First-principles data

## alpha-quartz GeO2, complex of a N atom occupying an O lattice site and the H interstitial, charge +1, spin 1/2, about C1 symmetry, nucleus: H with 1 N at 1.04 Å, part of the defect, 1.04 Å from the atom with the most spin
PBEsol on HSE06 geometries results
isotropic ¹H HFCC a_iso: -43.3 MHz
¹H anisotropic hyperfine constant b (A∥ = a + 2b): 25.2 MHz
Voronoi spin population of the atom: 0.043 electrons

## A-La2O3, complex of an Al atom occupying a La lattice site and the H interstitial, charge 0, spin 1/2, about C1 symmetry, nucleus: H with 1 O at 0.98 Å and 3 La at 2.69 to 2.92 Å, part of the defect, 2.69 Å from the atom with the most spin
r²SCAN on HSE06 geometries results
remark: this charge is never the stable one; the cell is far too small for this state
isotropic ¹H HFCC a_iso: 0.20 MHz
¹H anisotropic hyperfine constant b (A∥ = a + 2b): 0.78 MHz
Voronoi spin population of the atom: 0.003 electrons